DFT results

PBE run on LaFeZn₂ [P4/mmm, no. 123] (remark: not the ground state; doubtful) finished: electronic density of states near the Fermi level (within about 0.2 eV) = 1.138 states/eV per atom
r2SCAN run on WMoRu₂Co₄ [Amm2, no. 38], under biaxial strain of +3% in the (001) plane finished: electronic density of states near the Fermi level (within about 0.2 eV) = 0.780 states/eV per atom